| Compound | Symmetry | Method | Upper band edge of the filled d manifold [eV] |
|---|---|---|---|
| PtAuAl3 | P3m1 | r2SCAN+rVV10 | -3.26 |